Simulation summary

r²SCAN predicts that the potassium nickel molybdenum oxide KNiMo2O8 (P-3m1) has a highest spin magnetic moment among all atomic sites of 1.980 μB.
rev-vdW-DF2 predicts that ordered PbS0.25Se0.25Te0.5 (C2/m) (+0.75% strain applied along the [100] axis) (remark: doubtful) has an average electron effective mass of 0.13 mₑ.